DFT results

formula	space group	system	expt.	functional	remark	result
In2Ga2N3As	Pmm2	-	-	DFT-HSE06	without LO-TO splitting	highest-frequency Γ mode without LO–TO splitting 573 cm-1
Pt3Rh	#194	-	-	DFT-HSE06	doubtful: it includes the strain energy of another functional's geometry	formation energy 0.07 eV atom⁻¹
MgCd3Zn2Se6	P3m1	+2.4% biaxial strain in the (11-20) plane	-	DFT-r2SCAN	-	theoretical band gap E_g 1.12 eV
Ba3Bi2	#164	cell parameters taken from Sr3Bi2	-	DFT-PBEsol	without LO-TO splitting	highest-frequency Γ mode without LO–TO splitting 120 cm-1
PbSi7C8	R3m	-	-	DFT-HSE06	doubtful: it includes the strain energy of another functional's geometry	formation energy 0.05 eV atom⁻¹
CuScCl4	#82	-	-	DFT (LDA)	-	average electron effective mass 1.94 m_0
AgGaI4	#82	-	-	DFT-PBEsol	-	bulk elastic modulus 8 GPa
Ta3In	P4/mmm	-	-	DFT-HSE06	-	Debye temperature from elastic constants 305.1 K
ordered Cd0.8Mg0.2S	#119	-	-	rev-vdW-DF2	-	theoretical band gap E_g 1.29 eV
silver lanthanum molybdate	#82	-	-	DFT-r2SCAN	-	lattice parameter a 5.372 Å; length of lattice vector c 11.59 Å; crystal density 5.628 g/cm3; average nearest-neighbour interatomic distance 1.900 Å; shortest Ag–neighbor distance in the first coordination shell 2.533 Å; longest Ag–X distance (X = first-shell neighbor) 2.604 Å
BeZn2S3	#44	under 6 GPa	-	DFT-r2SCAN	-	cell volume per atom 16.6 Å3/atom
ZrO2	C2/m	-	ZrO2 (phase not stated): band gap 5.8 eV (indirect)	DFT-r2SCAN	-	theoretical band gap E_g 4.59 eV
HfZr4Cu	#123	cell parameters taken from HfZr4Ag	-	DFT-r2SCAN	-	electronic density of states near the Fermi level (within about 0.2 eV) 1.120 states/eV per atom
antiperovskite Ca3AuN	-	uniaxial strain ∥ [001]: -2.4%	-	DFT-HSE06	-	frequency of the lowest Γ-point optical mode (negative values denote imaginary frequencies) 72.19 cm-1
wolframite-type scandium niobate	-	uniaxial strain ∥ [001]: -2%	-	DFT-r2SCAN	-	cell volume per atom 11.5 Å3/atom
Zr6C2B	P-31m	-	-	optB88-vdW	-	cell volume per atom 17.7 Å3/atom
InBSb2	P-4m2	-	-	DFT-PBEsol	-	frequency of the lowest Γ-point optical mode (negative values denote imaginary frequencies) 21.10 cm-1
SrMgAgAl2	#44	cell parameters taken from SrMgInAl2	-	DFT-PBEsol	-	electron-phonon coupling strength λ 0.387; electron mean free path λ (300 K) 8.580 nm
gadolinium pyrosilicate	#12	+1.5% (100) biaxial strain	-	DFT-HSE06	-	frequency of the lowest Γ-point optical mode (negative values denote imaginary frequencies) 80.06 cm-1
spinel zirconium(IV) nitride	-	-	Zr3N4 (cubic (c-Zr3N4), I-43d): band gap 1.6 eV	evGW@r2SCAN	-	theoretical smallest direct gap 1.385 eV
Lu3RhNi2	P4/mmm	-	-	DFT-r2SCAN	-	lattice parameter a 3.276 Å; length of lattice vector c 9.991 Å; crystal density 11.54 g/cm3; average nearest-neighbour interatomic distance 2.846 Å; average bond length from Rh to its 8 closest atoms 2.879 Å
sphalerite zinc(II) selenide	-	uniaxial strain ∥ [001]: +1.5%	unstrained ZnSe (F-43m): static permittivity 9.2 (300 K)	DFT (LDA)	doubtful	ε(0) 10.1
CaSnC4N4S4	#5	cell parameters taken from CaPbC4N4S4	-	DFT-PBEsol	without LO-TO splitting	highest-frequency Γ mode without LO–TO splitting 2047 cm-1
PbSiC	P-3m1	-	-	DFT-PBEsol	without LO-TO splitting	highest-frequency Γ mode without LO–TO splitting 1370 cm-1
Al4PNSb2	Amm2	-	-	DFT-PBEsol	-	cell volume per atom 20.8 Å3/atom
MgCoNi2C	#123	-	-	DFT-PBEsol	-	in-plane ρλ product 16.52 10⁻¹⁶ Ω m²; c-axis resistivity scaling figure of merit (ρ_0λ) 8.887 10⁻¹⁶ Ω m²; Poisson's ratio (Voigt–Reuss–Hill average) 0.303; polycrystalline longitudinal sound velocity 6.972 km/s; speed of sound (shear waves, polycrystal) 3.706 km/s; Debye temperature from elastic constants 561.5 K
CaMgAl4	#216	-	-	DFT-PBEsol	-	frequency of the lowest Γ-point optical mode (negative values denote imaginary frequencies) 154.7 cm-1; electron-phonon coupling strength λ 0.518; electron mean free path λ (300 K) 8.415 nm
NaTlS2	#160	-	-	PET-MAD-S 1.6 (machine-learned potential)	-	cell volume per atom 22.6 Å3/atom
NbVMo	#156	-	-	MS-PBEl	-	theoretical band gap E_g 0.00 eV
MgLi5	#189	-	-	DFT-r2SCAN	-	cell volume per atom 20.7 Å3/atom
Ba2SrMg2As4	#12	-	-	PET-OMat-S (machine-learned potential)	-	Voigt–Reuss–Hill shear modulus 23.63 GPa; Hill Young's modulus E_H 58.93 GPa; maximum phonon frequency at Γ (simulation cell) 259.0 cm-1; energy relative to the composition-weighted average of Ba3Mg2As4 and Sr3Mg2As4 in their C2/m forms -10.66 meV/atom; Poisson's ratio (Voigt–Reuss–Hill average) 0.247; polycrystalline longitudinal sound velocity 3.952 km/s
ordered CuIn0.5Al0.5S2	#121	-	-	HSE12s	-	theoretical band gap E_g 2.07 eV